Computed values

According to optB88-vdW, Cd substituting for Mg in MgHfBi [I4/mmm, No. 139] (with 10% cadmium) has a density of states within about 0.4 eV of the Fermi level of 0.445 states/eV per atom.
At the SevenNet-0 (machine-learned potential) level, InAu3Sn3 [R-3, No. 148] shows a lowest optical phonon at the zone centre (negative if imaginary) of 17.80 cm⁻¹.